First-principles data

Crystal, Space group, Functional, Direction-averaged hole mass mh (harmonic mean) [m_e]
W3MoS2Se6, P3m1, PBE+D3(BJ), 1.102